formula  case  functional  remark  result
interfacial N dangling bond backed by two Si and one Ga, with F added, in Si3N4 on the polar faces of GaN  interface 1, GaN (0001) (Ga face)/amorphous Si3N4, d = 1.1 Å into the Si3N4  HSE06  one site in one model; this method missed its lab check  Fermi contact coupling of 14N at the atom carrying the most spin, charge state +1 28.9 MHz
vacant Al site near the interface of Si3N4 on both polar faces of Al0.25Ga0.75N  3.9 Å into the Al0.25Ga0.75N from interface 2 (N-face (000-1) Al0.25Ga0.75N against Si3N4), site bonded to 4 N  HSE06  one site in one model; this method missed its lab check  Fermi contact coupling of 14N at the atom carrying the most spin, charge state -2 33.4 MHz
defect complex of an oxygen vacancy and an added nitrogen atom near the a-SiO2/a-InGaZnO4 heterointerface  z = 3.1 Å into amorphous InGaZnO4, with z = 0 at interface 2  HSE06  one site in one model; this method missed its lab check  Fermi contact coupling of 14N at the atom carrying the most spin, charge state +3 24.3 MHz
aluminum vacancy (V_Al) in the vicinity of the Al2O3/Al0.25Ga0.75N(0001) interface  3.4 Å deep in Al0.25Ga0.75N from interface 1, the Ga-polar (0001) face of Al0.25Ga0.75N in contact with Al2O3, 4-fold N coordinated  HSE06  one site in one model; the defect moves or rebonds away from this site; this method missed its lab check  Fermi contact coupling of 14N at the atom carrying the most spin, charge state +4 38.6 MHz
N substituting for O, with H added, near the a-HfO2/a-In2O3 interface  z = 0.6 Å into amorphous In2O3, with z = 0 at interface 1  HSE06  one site in one model; the passivant doesn't stay bonded at the defect; its depth differs with its charge; this method missed its lab check  Fermi contact coupling of 14N at the atom carrying the most spin, charge state +4 29.3 MHz
O vacancy complexed with NH near the o-Hf0.5Zr0.5O2(100)/a-Al2O3 heterointerface  z = 0.0 Å into amorphous Al2O3, with z = 0 at interface 1  HSE06  one site in one model; the passivant doesn't stay bonded at the defect; this method missed its lab check  Fermi contact coupling of 14N at the atom carrying the most spin, charge state +3 33.1 MHz
O-site N near the a-Al2O3/a-InGaZn4O7 interface  at a depth of 0.3 Å in amorphous Al2O3 from interface 1, with 1 Al, 1 Ga and 2 Zn nearest neighbors  HSE06  one site in one model; this method missed its lab check  Fermi contact coupling of 14N at the atom carrying the most spin, charge state +4 51.4 MHz
N on O's site near the interface of SiO2 on Si(001)  site in the amorphous SiO2 film, 1.3 Å off interface 2, CN = 2 (Si)  HSE06  one site in one model; this method missed its lab check  Fermi contact coupling of 14N at the atom carrying the most spin, charge state 0 21.3 MHz
a Ga vacancy near the interface of SiO2 on GaN(1-100)  0.6 Å into the GaN from interface 2, at a site bonded to 3 N + 1 O  HSE06  one site in one model; this method missed its lab check  Fermi contact coupling of 14N at the atom carrying the most spin, charge state 0 31.3 MHz